Computed values

Compound	Space group	Case	Functional	Remark	Result
AlN(10$\bar{1}$0) with one NH$_2$ on each surface Al atom and one H on each surface N atom	-	surface N atom (bonded to 3 Al, and to Al of the adsorbate; 1.7 Å below the adsorbate-free surface's top heavy atom) beside the adsorbed product of the step N-AlEt2* + NH3 → N-AlEt(NH2)* + C2H6 (earlier: AlEt3 monomer binds at N-H and loses Et as C2H6), coverage 1.08 per nm²	r2SCAN ΔSCF on r2SCAN+rVV10 geometries	its lab check passed, but had no case like this; the product may have lower forms	N 1s binding energy (referenced to the vacuum level of the adsorbate-free surface, calibrated to one measured line) 400.93 eV; XPS chemical shift of N 1s from the substrate component 0.06 eV; N 1s core-level shift excluding final-state screening, relative to the same line of the substrate -0.02 eV; N 1s final-state shift vs. the substrate line 0.08 eV
SiCl$_3$N(C(CH$_3$)(NCH$_3$))(CH$_3$)_ad → SiCl$_2$N(C(CH$_3$)(NCH$_3$))(CH$_3$)_ad + Cl_ad at the silicon-terminated (011) surface of MnP-structured RhSi (b < a < c)	-	-	harmonic transition-state theory on r2SCAN+rVV10//rev-vdW-DF2	the same calculation in rev-vdW-DF2 missed its lab check on barriers; a lower, chelated state may have been missed; the saddle is mainly another motion than the bond's breaking	log₁₀ of the forward rate constant k$_f$ (s⁻¹) at 200 °C 6.9; log₁₀ of the forward rate constant k$_f$ (s⁻¹) at 300 °C 7.9; log₁₀ of the forward rate constant k$_f$ (s⁻¹) at 400 °C 8.5
Si$_{0.5}$Ge$_{0.5}$(100)(2×1) at 1 ML H coverage (one H on each dimer atom)	-	reaction Si-H* + SiH3Me → Si-SiH2Me* + H2 (SiH3Me = methylsilane), 1.22 nm² cell, gas at 10 Pa	transition-state theory on rev-vdW-DF2//r2SCAN+rVV10	this method missed its lab check on sticking probabilities; one random arrangement of the alloy; other bonds change too; with estimated vibrations	log10 of the first-order rate constant for reaction of the adsorbed species, in s⁻¹, at 250 °C -7.3
bare Pt(111)	-	reaction BuPO3H2 → C4H10O3P* + H* (by C-H scission; BuPO3H2 = butylphosphonic acid), 1.07 nm² cell, gas at 10 Pa	transition-state theory on r2SCAN+rVV10	this method missed its lab check on sticking probabilities; assumes that the H is carried off; its electronic state is in doubt; with estimated vibrations	common logarithm of the net per-site reaction rate in s⁻¹ at 150 °C, competition from other reactions ignored 3.0; common logarithm of the net per-site reaction rate in s⁻¹ at 250 °C, competition from other reactions ignored 4.2; common logarithm of the net per-site reaction rate in s⁻¹ at 350 °C, competition from other reactions ignored 3.9; common logarithm of the net per-site reaction rate in s⁻¹ at 450 °C, competition from other reactions ignored 3.3
hydroxylated ($\bar{1}$11) surface of monoclinic HfO$_2$ with 2.3 terminal OH/nm² and 2.3 bridging OH/nm²	-	band of the Hf-Cl stretch of Cl bonded to Hf (mixed with the skeletal bend at Hf bonded to three Cl and three O; skeletal bend at Hf bonded to Cl and six O; one mode per cell) at the reacting site before the step O-H* + O-HfCl3* → (O)2HfCl2* + HCl (earlier: HfCl4 binds at O-H and loses Cl as HCl), 1.3 nm² cell	GGA-PBEsol	not checked against measurements; less sure, as it couples to atoms that were held	integrated IR absorption intensity per cell, polarised along the surface normal 8.0 km/mol
rhombohedral LiNbO$_3$ (LN)	#161	LiNbO3-type structure, in tension along [2-1-13], other stresses relaxed	r²SCAN	-	length of the most stretched Nb–O bond at 0% tensile strain 2.135 angstrom; length of the most stretched Nb–O bond at 1% tensile strain 2.165 angstrom; length of the most stretched Nb–O bond at 2.5% tensile strain 2.218 angstrom; length of the most stretched Nb–O bond at 5% tensile strain 2.317 angstrom; length of the most stretched Nb–O bond at 7.5% tensile strain 2.444 angstrom; length of the most stretched Nb–O bond at 8.8% tensile strain 2.514 angstrom
β-Si$_3$N$_4$(0001) with 6.0 × 10¹⁴ OH/cm² and 6.0 × 10¹⁴ NH/cm²	-	etch step (*N)2(*NH)SiF + HCl(g) → (*N)2SiClF···*NH2 (HCl adding across the Si-N back bond (to *NH)), 1.50 nm² cell	HSE06-D3(BJ)//r2SCAN+rVV10	not checked against measurements; the surface is metastable, as it has a lower form	E$_{ads}$ of the reactant (negative if bound) -0.26 eV; reaction energy from separated reactants to product 0.83 eV
Si3N4 on Si(001)	-	Si atom (bonded to 3 Si at 2.43 to 2.50 Å; 2.5 Å from the defect's centre; 2.0 Å into the Si from the interface) at a Si vacancy with added 2 H (charge -1; spin moment 1 μB; 4.3 Å into the Si from the interface) in a stack	PBEsol ΔSCF on HSE06 geometries	atoms' shifts narrowly missed their lab check; one small model of the interface; the mean of any spin-split line; the frozen core made Si's shifts 12% too large in test molecules	Si 2p core-level shift relative to the same atom in the defect-free structure -0.98 eV
t-phase Hf$_{0.5}$Zr$_{0.5}$O$_2$ (P42/nmc) with 6.25% Ba (cation-site basis) and 3.12% compensating O vacancies (O-site basis)	-	stress-free, one quasi-random Hf15Zr15Ba2O62 cell	HSE	the same calculation in r2SCAN+rVV10 missed its lab check; the tetragonal cell is distorted, and is tetragonal only on average; linear only in small fields	orientationally averaged static dielectric constant, clamped cell 28.3; lowest principal static κ at fixed strain 23.7; median principal value of the static relative permittivity tensor, constant strain 28.5; maximum principal value of the clamped static dielectric tensor (constant strain) 32.7
5-layer stack of WSe2 in AbA CaC AcA CaC AcA stacking	-	sites lettered from the bottom, anions in capitals	rev-vdW-DF2	not checked against measurements	average electrostatic potential at the atoms of layer 2 relative to those of layer 1 (layers numbered from the bottom) 61.1 mV; average electrostatic potential at the atoms of layer 3 relative to those of layer 2 (layers numbered from the bottom) 0.6 mV; average electrostatic potential at the atoms of layer 4 relative to those of layer 3 (layers numbered from the bottom) 0.0 mV; average electrostatic potential at the atoms of layer 5 relative to those of layer 4 (layers numbered from the bottom) -9.7 mV
SiO$_2$-covered Si(111)	-	O atom (bonded to 2 Si at 1.64 Å with an angle of 122°; 2.6 Å from the defect's centre; 2.6 Å into the amorphous SiO2 from the interface) at an O vacancy (charge 0; 2.2 Å into the amorphous SiO2 from the interface) in a stack	PBEsol ΔSCF on HSE06 geometries	atoms' shifts narrowly missed their lab check; one small model of the interface	oxygen 1s binding energy minus its average over the interior of the amorphous SiO$_2$ lacking the defect -0.64 eV; ΔE$_{init}$(O 1s) relative to the mean binding energy inside defect-free a-SiO$_2$ 0.01 eV; O 1s final-state shift, referenced to the mean peak position in the interior of the pristine amorphous SiO$_2$ -0.65 eV
H loss from cyclo[CCH(O)CHCHCHCH]* to the surface, giving cyclo[CCCH(O)CHCHCH]* + H*, on Rh(211)	-	-	r2SCAN+rVV10//rev-vdW-DF2	not checked against measurements; the slab's lower magnetic state isn't used	energy change of the surface reaction, each species adsorbed on its own -0.16 eV
clean Ge(001)-2×1	-	reaction BH3(g) → BH2* + H* (dissociative adsorption; BH2 goes to the Sn atom and H to the Ge atom) at the two atoms of one dimer (bare Ge and bare Sn), 2.56 nm² cell	r2SCAN+rVV10	-	R(B-Sn) in the transition-state geometry, new bond 2.26 angstrom; R(H-Ge) in the transition-state geometry, new bond 1.57 angstrom; TS bond length of the B–H bond that is cleaved 1.95 angstrom; ν$_i$(TS), lower bound 456 cm⁻¹
wurtzite-type GaN with lanthanum substituted on 8.33% of the cation sites	-	(0001) film at -1% biaxial strain, one quasi-random Ga44La4N48 cell, single domain	r2SCAN+rVV10	-	electronic (clamped-ion) part of the piezoelectric coefficient e33 -0.97 C m⁻²; e33, ionic part 1.76 C m⁻²; clamped-ion elastic stiffness C33 426 GPa
wurtzite-type AlN with boron substituted on 4.17% of the cation sites	-	(0001) film at 0% biaxial strain, one quasi-random Al46B2N48 cell, single domain	GGA-PBEsol	the same calculation in r2SCAN+rVV10 missed its lab check	effective d$_{33}$ of a film clamped by its substrate, along the film normal 4.30 pm/V
gaseous ZnEt(iPr)	-	name: ethyl(isopropyl)zinc	B2GP-PLYP-D3(BJ)//ωB97X-D3(BJ)	-	VIE 8.30 eV